DFT results

With rev-vdW-DF2, we obtain for the reaction TiNBr2* → TiNBr* + Br* on N/Ti-terminated TiN(100) (remark: this method missed its lab check; the saddle has no imaginary mode on a rigid slab) an activation energy from the adsorbed reactant of 1.33 eV.